At the r²SCAN level, Mn3Co4Si (I4/mmm) shows a density of 7.97 g/cm³, an energy above competing phases of 39 meV/atom, a cohesive energy of 4.44 eV/atom and a states at Fermi level of 0.54 per eV per atom. According to HSE, FeSi-type OsSi (P213) has a computed least direct gap of 1.20 eV, a density of 13.62 g/cm³ and an energy above competing phases of -42 meV/atom. In the lab, OsSi (P213) shows a band gap of 0.34 eV (cubic) and a density of 13.71 g/cm³ (FeSi type). At the r²SCAN level, Ba$_2$Nb$_2$O$_7$(010) (Cmcm, no. 63) shows an ionization energy of 7.16 eV. According to Boltzmann equation in r²SCAN, TlMnCl3 (Pnma) has a mean width of the phonons, as a share of their frequency, at 300 K by the Boltzmann equation in r2SCAN of 19.21 %. At the r²SCAN level, CuAgZn$_2$(210) (Fm-3m, no. 225) shows a work function of 4.42 eV. According to GGA-PBEsol, ZrNbC$_2$ (R-3m, no. 166) (wavelength: 633, thickness: 10) has a mean absorption of a small sphere in water from 400 to 700 nm of 10.2 μm² per μm³, a mean absorption of a small sphere in water from 700 to 1350 nm of 11.8 μm² per μm³ and a mean ε2 of the transitions between bands from 800 to 2500 nm of 17.3. According to HSE06 with spin-orbit coupling where it matters, over all directions, AgMg$_2$GaTe$_4$ (I-42m, no. 121) has an electron effective mass of 0.19 electron masses. According to r²SCAN, Th$_3$In$_2$C(101) (Cmmm, no. 65) has a work function of 3.32 eV. According to r²SCAN+U, CaLaMnNbO$_6$ (P2$_1$, no. 4) has a largest atomic moment of 4.18 μB, a magnetisation of 0.00 T and a lead of parallel spins over the best other order of -6 meV per magnetic atom. At the Boltzmann equation in r²SCAN+rVV10 level, Zn$_2$Sn$_2$Sb$_3$P (C2, no. 5) shows a share of the lattice thermal conductivity that is tunnelling between modes at 300 K by the Boltzmann equation in r2SCAN of 0.58 %, a ratio of the best direction's lattice thermal conductivity to the worst's at 300 K by the Boltzmann equation in r2SCAN of 1.08, a lattice thermal conductivity in its worst direction at 300 K by the Boltzmann equation in r2SCAN of 10.17 W/(m K), a mean width of the phonons, as a share of their frequency, at 300 K by the Boltzmann equation in r2SCAN of 0.79 % and a mean lattice thermal conductivity at 300 K by the Boltzmann equation in r2SCAN of 10.54 W/(m K). At the r²SCAN+rVV10 level, SnS2 (Fdd2) shows a shear modulus of 9 GPa and a Young's modulus of 24 GPa. According to r²SCAN+U, CsNiFeF$_6$ (Imma, no. 74) has a magnetic moment of 0.33 μB per atom. At the r²SCAN+rVV10 level, C40 VSi$_2$ shows a density of 4.77 g/cm³, an energy above competing phases of -133 meV/atom, a cohesive energy of 5.35 eV/atom and a states at Fermi level of 0.53 per eV per atom. In the lab, VSi2 (P6422) shows a density of 4.7 g/cm³ (hexagonal). According to r²SCAN with the coupling to phonons, Y$_4$BSe$_3$ (Cmmm, no. 65) has a Sommerfeld coefficient γ in r2SCAN, with any correction for spin-orbit coupling of 5.75 mJ/(mol K²). According to r²SCAN with the coupling to phonons, La$_4$N$_3$F (Cmmm, no. 65) has a Sommerfeld coefficient γ in r2SCAN, with any correction for spin-orbit coupling of 9.12 mJ/(mol K²). At the HSE level, LiCu$_2$SbS$_4$ (I-42m, no. 121) shows a computed band gap of 1.51 eV.